Calculated properties

With DFT-r2SCAN, we obtain for NH₂-containing Si_3≡Si dangling-bond site near the Al₂O₃/Si(001) interface (0.9 Å beneath the top (001) surface of Si in contact with Al₂O₃, interface 1) (remark: one site in one model; the site was built around H, so may be tight; a lower structure may be missing; the passivant also bonds to other atoms; its depth differs with its charge; not checked against measurements) a ΔE_pass vs. N₂ and H₂ molecules, Fermi level at the Si midgap (exothermic < 0) of -2.20 eV and an energy change on passivation by NH₃, giving off 1/2 H₂, with the Fermi level at the centre of the silicon band gap (negative if energy is released) of -1.21 eV. With HISS, we obtain for an O vacancy with added NH near the interface of SiO2 on Si0.5Ge0.5(001) strained to Si (0.3 Å from interface 1 on the Si₀.₅Ge₀.₅ side) (remark: one site in one model; not checked against measurements) a passivation reaction energy (exothermic negative), exchanging atoms with N₂ and H₂ gas molecules, Fermi level at mid-gap of Si₀.₅Ge₀.₅ of -2.99 eV and a passivation reaction energy (negative if exothermic) from NH3, releasing H2 (Fermi level at mid-gap of Si0.5Ge0.5) of -1.76 eV. Calculations on a single oxygen vacancy with an added NH unit near the amorphous HfO₂/amorphous InGa₃Zn₂O₈ heterointerface (0.2 angstroms inside the HfO₂ (amorphous) from interface 1) with DFT-r2SCAN (remark: one site in one model; includes a wider rearrangement of the stack; a lower structure may be missing; the passivant doesn't stay bonded at the defect; not checked against measurements) yield a passivation reaction energy (negative if exothermic) exchanging atoms with N₂ molecules and H₂ molecules, Fermi level at mid-gap of amorphous InGa₃Zn₂O₈ of -1.08 eV and a passivation reaction energy using NH₃ as the source and giving off H₂ (negative for exothermic), with EF at mid-gap of amorphous InGa₃Zn₂O₈ of -0.09 eV. Calculations on an O vacancy with added NH near the HfO₂/Si(001) interface (interface 1 (upper Si(001) against HfO₂) + 0.3 Å into a-HfO₂) with DFT-r2SCAN (remark: one site in one model; the defect moves or rebonds away from this site; a nearby site is lower; not checked against measurements) yield a ΔE_pass vs. N₂ and H₂ molecules, Fermi level at the Si midgap (exothermic < 0) of -2.73 eV and a defect passivation reaction energy from NH₃ evolving H₂, exothermic negative, EF at midgap of Si of -1.74 eV. With HISS, we obtain for a single oxygen vacancy with an added NH unit near the amorphous HfO₂/amorphous In₂O₃ heterointerface (5.4 angstroms inside the HfO₂ (amorphous) from interface 1) (remark: one site in one model; a nearby site is lower; a lower state of another sort isn't counted; a lower structure may be missing; the passivant doesn't stay bonded at the defect; includes a wider rearrangement of the stack; an unsure charge correction; its depth differs with its charge; not checked against measurements) a passivation reaction energy (negative if exothermic) exchanging atoms with N₂ molecules and H₂ molecules, Fermi level at mid-gap of amorphous In₂O₃ of -1.67 eV and a passivation reaction energy using NH₃ as the source and giving off H₂ (negative for exothermic), with EF at mid-gap of amorphous In₂O₃ of -0.44 eV. With DFT-r2SCAN, we obtain for an As vacancy with added NH near the interface of Al2O3 on cation-terminated In0.5Ga0.5As(001) (2.0 Å below interface 1 on the In₀.₅Ga₀.₅As side, top Al₂O₃/cation-terminated In₀.₅Ga₀.₅As(001) interface) (remark: one site in one model; includes a wider rearrangement of the stack; not checked against measurements) a passivation reaction energy (exothermic negative), exchanging atoms with N₂ and H₂ gas molecules, Fermi level at mid-gap of In₀.₅Ga₀.₅As of -1.45 eV and a passivation reaction energy (negative if exothermic) from NH3, releasing H2 (Fermi level at mid-gap of In0.5Ga0.5As) of -0.46 eV. Calculations on a Ga dangling bond (backed by three N) with added NH2 near the interface of SiO2 on the polar faces of GaN (0.6 Å into the GaN from interface 1, the Ga face, (0001), of GaN against SiO2) with DFT-HSE06 (remark: one site in one model; the site was built around H, so may be tight; a lower structure may be missing; the passivant also bonds to other atoms; its depth differs with its charge; not checked against measurements) yield a passivation reaction energy (exothermic negative), exchanging atoms with N₂ and H₂ gas molecules, Fermi level at mid-gap of GaN of -0.92 eV and a ΔEr of passivation by NH₃ releasing 1/2 H₂ (ΔEr < 0 exothermic), EF = midgap of GaN of 0.19 eV. With DFT-r2SCAN, we obtain for a Si dangling bond (backed by two Si and one O) with added NH2 near the interface of SiO2 on Si0.75Ge0.25(001) strained to Si (0.8 Å from interface 2 on the Si₀.₇₅Ge₀.₂₅ side) (remark: one site in one model; the site was built around H, so may be tight; a lower structure may be missing; its depth differs with its charge; not checked against measurements) a passivation reaction energy (exothermic negative), exchanging atoms with N₂ and H₂ gas molecules, Fermi level at mid-gap of Si₀.₇₅Ge₀.₂₅ of -1.67 eV and a ΔEr of passivation by NH₃ releasing 1/2 H₂ (ΔEr < 0 exothermic), EF = midgap of Si₀.₇₅Ge₀.₂₅ of -0.68 eV.